First-principles data

Within LAK on r²SCAN geometries, an O atom (bonded to 2 In and 1 Ga; 3.17 Å from the defect) at an O vacancy (charge 0; the missing O was bonded to 2 Ga and 1 Zn; nearest metals Ga at 1.6 Å, Zn at 1.6 Å, Ga at 1.7 Å, Zn at 3.1 Å and In at 3.3 Å) in amorphous InGaZnO4 (remark: such values missed their lab check; a learned potential made the glass) is found to have a quadrupole coupling C_Q of ¹⁷O of 4.62 MHz.